Crystal	Symmetry	Case	Method	Remark	Result	experiment
Ta(NH)I adsorbed on (10$\bar{1}$1)-oriented ε-TaN terminated by nitrogen atoms	-	-	optB88-vdW//rev-vdW-DF2	the same calculation in rev-vdW-DF2 missed its lab check	formation energy referenced to solid Ta and gas-phase HI, NH$_3$ and H$_2$ -3.51 eV	-
gaseous TeO2(OH)2⁻	-	doublet, anion of: dihydroxodioxotellurium	ωB97X-D3(BJ)	-	highest Hirshfeld spin population on one terminal oxygen atom bound to the central tellurium 0.36; minimum Hirshfeld spin population ρ$_s$ of an individual OH ligand -0.01; max. Hirshfeld spin on one OH ligand 0.18	-
the gas-phase reaction B(NHMe)3 → B(NHMe)2 + NHMe	-	-	r2SCAN-D4//PBE0-D3(BJ)	not checked against measurements	bond dissociation energy at 298 K (as an enthalpy) 455.6 kJ mol⁻¹	-
bare Ru(0001)	-	N atom (bonded to 2 C and Hf, and to Ru of the surface; one of 3 alike) of intact adsorbed Hf(NEtMe)4, coverage 0.63 per nm²	PBEsol ΔSCF on r2SCAN+rVV10 geometries	not checked against measurements	core-level N 1s binding-energy shift (relative to N bonded to 2 C and Hf in gaseous Hf(NEtMe)4, after adding the adsorbate-free surface's work function) 0.99 eV	-
hexagonal Ti$_2$AlC	P6$_3$/mmc	vacancy-assisted silver migration, substitutional on the Al site, paired with V_Al	RPBE on r2SCAN geometries	the same calculation in r2SCAN missed its lab check; diffusion in real samples may be far faster	activation energy of diffusion with equilibrium vacancies, referenced to bulk Al 3.45 eV	-
*SiCl$_2$I$_2$ → *SiCl$_2$I + *I on TaSi$_2$(10$\bar{1}$2) (Si-terminated)	-	-	harmonic transition-state theory on r2SCAN+rVV10//rev-vdW-DF2	the same calculation in rev-vdW-DF2 missed its lab check on barriers	log10 of the forward rate constant in s⁻¹ at 200 °C 10.3; log10 of the forward rate constant in s⁻¹ at 300 °C 10.7; log10 of the forward rate constant in s⁻¹ at 400 °C 11.0; log10 of the fraction of gas-phase collisions with the surface that lead to reaction at 300 °C -1.9	-
unsupported 5-cation-layer (111) slab cleaved from ferroelectric o-Hf$_{0.5}$Zr$_{0.5}$O$_2$ (Pca21)	-	polarization along the c axis, alternating Hf/Zr layers, coverage of 1 HF per 45 Å² on each surface	r2SCAN+rVV10	not checked against measurements; includes the effect of the field from its faces' net charge	surface excess energy per unit area relative to the parent crystal and gaseous HF at 0 K, averaged over both sides 0.862 J m⁻²; total energy referenced to the bulk monoclinic (P21/c) crystal and isolated HF molecules at T = 0 K 282.9 meV per cation; binding energy per adsorbed HF relative to the pristine film (negative for favorable binding) -2.268 eV	-
cubic tungsten (W)	Im$\bar{3}$m	Re solute atom at an W lattice site, coherent TB on (112),	DFT-r2SCAN	-	Bader charge of Re at the site nearest the fault plane -0.67 e; distance between rhenium and its closest atom, for Re on the site nearest the fault plane 2.733 Å; net atomic charge of Re from Bader analysis, far from the fault -0.71 e; Re nearest-neighbour distance far from the fault plane 2.74 Å; relaxation volume far from the fault -1.1 Å^3	-
isolated neutral N–Kr diatomic system	-	lowest state found, E(AB) − E(A) − E(B)	scalar-relativistic Hartree-Fock	not checked against measurements	V(r = 0.125 Å) 11783.7 eV; V(r = 0.15 Å) 8486.5 eV; V(r = 0.2 Å) 4900.0 eV; V(r = 0.25 Å) 3164.6 eV; V(r = 0.3 Å) 2138.7 eV; V(r = 0.35 Å) 1466.3 eV	-
splitting of surface-bound SiH$_4$ into surface-bound SiH$_3$ and H on the Ni/Si-terminated (111) face of NiSi already carrying 2.6 adsorbed silicon atoms per square nanometer	-	surface cell area 1.16 nm²	harmonic transition-state theory on r2SCAN+rVV10//rev-vdW-DF2	the same calculation in rev-vdW-DF2 missed its lab check on clean surfaces' barriers	log10 of the forward rate constant in s⁻¹ at 200 °C 8.3; log10 of the forward rate constant in s⁻¹ at 300 °C 8.7; log10 of the forward rate constant in s⁻¹ at 400 °C 9.0; log10(k$_{rev}$/s⁻¹) at 300 °C, per site at unit coverages 2.3; log10 of the fraction of gas-phase collisions with the surface that lead to reaction at 300 °C -2.9	-
incoming H atom adsorbed on Mo(321) with 5.4 C per nm² already on the surface	-	surface cell area 1.11 nm²	rev-vdW-DF2	this method missed its lab check on clean surfaces; the surface itself rearranges; the layer rearranges into a lower form than its reference; the layer has a lower arrangement that the search missed	ΔE$_{form}$, H$_2$(g) reference -0.99 eV; adsorption energy penalty vs. the clean surface (positive = weaker binding) -0.23 eV	-
Si(OEt)4 adsorbed on Si(100)-(2×1), with one F on each dimer atom	-	coverage 0.85 per nm², intact	r2SCAN+rVV10	at best metastable, as a reacted form is lower in r2SCAN+rVV10	Bader net charge on the adsorbed molecule or its fragments 0.05 e; ΔE$_{vac}$ on adsorption -0.89 eV	-
the gas-phase dissociative ionization e⁻ + BCl2(OEt) → BCl(OEt)⁺ + Cl + 2 e⁻	-	-	r2SCAN-D4//ωB97X-D3(BJ)	not checked against measurements	thermochemical threshold at 0 K 11.57 eV	-
otherwise clean Si(001)-(2×1) with all first-layer atoms being Ge	-	reaction SiCl2* → SiCl* + Cl* (decomposition of an adsorbed fragment; the group's Cl moves to a surface Ge atom that is bonded to its site) bridging neighbouring atoms of two dimers in one row (Ge and Ge), 2.36 nm² surface cell	rev-vdW-DF2//r2SCAN+rVV10	not checked against measurements; the reference surface relaxed to a lower form	Δ$_r$E 0.04 eV	-
monoclinic zirconia	-	germanium-for-zirconium substitution, charge -1, spin 1/2, about C1 symmetry, nucleus: Ge with 3 O at 1.84 to 1.87 Å, part of the defect and with the most spin	DFT-HSE06	this charge is never the stable one	⁷³Ge quadrupolar coupling constant 31.4 MHz; electric field gradient asymmetry parameter 0.53; Voronoi atomic spin population ρ 0.491 electrons; site-projected net spin of s character (PAW sphere) 0.298 electrons; p-orbital spin population in the atom's PAW sphere 0.142 electrons; d contribution to the site's PAW-sphere spin magnetisation -0.001 electrons	-
cubic tantalum carbide (TaC)	Fm$\bar{3}$m	-	PBEsol on rescaled r2SCAN geometries	-	formation energy from the elements -0.7 eV atom⁻¹	formation enthalpy -34.3 kcal/mol, or -0.744 eV/atom (298 K)